reduced-density amorphous InGaZnO₄ (ρ = 5.53 g cm⁻³), O atom (bonded to 1 In, 1 Ga and 2 Zn; 2.72 Å from the defect) at an O vacancy (charge +2; the missing O was bonded to 1 Ga and 3 Zn; nearest metals Ga at 2.3 Å, Zn at 2.6 Å, Zn at 3.1 Å, Zn at 3.5 Å and Ga at 3.6 Å)
functional: LAK on r²SCAN geometries
remark: such values missed their lab check; a learned potential made the glass; the sign means little, as η is near 1
¹⁷O NMR quadrupolar coupling parameter C_Q: -3.60 MHz